Simulation summary

| compound | symmetry | case | functional | remark | result |
|---|---|---|---|---|---|
| hydroxylated rutile SnO2(110), with 4.7 terminal OH and 4.7 bridging OH per nm² | - | reaction O-H* + O-InMe2* → (O)2InMe* + CH4 (later ligand exchange; following O-H* + InMe3 → O-InMe2* + CH4; the grafted In is bonded to one O and one OH of the surface), 1.29 nm² cell | rev-vdW-DF2//r2SCAN+rVV10 | not checked against measurements; sensitive to the slab's thickness | reaction energy (to the separated products) -0.33 eV; reaction energy (to the adsorbed products, before desorption) -0.50 eV; desorption energy of the gaseous product 0.17 eV |
| gaseous W(CO)2(N2) | - | name: dicarbonyl(dinitrogen)tungsten | r2SCAN-D4//ωB97X-D3(BJ) | - | electronic energy of the triplet relative to the singlet 0.42 eV |
| clean (110) surface of tungsten | - | tetrakis(dimethylamido)hafnium adsorbed on a full inhibitor layer of diethyl sulfide (bound by Et2S → C2H5S* + C2H5*; 2.7 per nm²), less one molecule per cell,, simulation cell cross-section 1.48 nm² | transition-state theory on r2SCAN+rVV10 | not checked against measurements; with estimated vibrations | Arrhenius activation energy of molecular desorption (250 °C) 0.86 eV; log10 of the prefactor of molecular desorption in s⁻¹ (250 °C) 19.1; log10 of the rate constant of molecular desorption in s⁻¹ (150 °C) 8.8; log10 of the rate constant of molecular desorption in s⁻¹ (250 °C) 10.8; log10 of the rate constant of molecular desorption in s⁻¹ (350 °C) 12.1 |
| gaseous Ta(NtBu)H2⁻ | - | anion of: (tert-butylimido)dihydridotantalum | ωB97M-V//ωB97X-D3(BJ) | a ground state's spin is unsure | ground-state spin multiplicity 3 |
| cubic GaSb (gallium(III) antimonide) | F4̄3m | glide on (111) with slip vector 1/2[11̄0], shuffle set, normal strain of −3% (negative = compressive), energies as enthalpies at that constant normal stress | r2SCAN | not checked against measurements | unstable stacking fault energy (relaxed only along the normal) 1080 mJ/m²; fraction of the slip at the energy's maximum (relaxed only along the normal) 0.5; greatest restoring stress (relaxed only along the normal) 8.68 GPa |
| cubic Al (aluminium) | Fm3̄m | cleavage fracture on a (111) plane decorated with Cu_Al substitutional defects, Γ_Cu = 3.63 nm⁻² (1 per 4 primitive 2D cells), cell charge q = 0, cleaved between atomic planes spaced by 2.30 Å | RPBE on rescaled r2SCAN geometries | not checked against measurements | relaxed work of separation (both faces together) 1.528 J/m² |
| gaseous PdI2 | - | name: palladium diiodide | B2GP-PLYP-D3(BJ)//ωB97X-D3(BJ) | not checked against measurements; probably a little low, as the bonds to iodine come out too short | vertical electron affinity 2.24 eV; anion vertical detachment energy 4.10 eV |
| tetragonal P42/nmc phase of ZrO₂ with Ga (3.12% of cation sites) and Sc (3.12% of cation sites), charge-balanced by vacancies on 1.56% of the O sublattice | - | unstressed, disorder represented by a single Zr₃₀GaScO₆₃ quasirandom cell | r2SCAN | not checked against measurements | shortest edge of the pseudocubic cell 5.086 Å; middle edge of the pseudocubic cell 5.087 Å; longest edge of the pseudocubic cell 5.202 Å |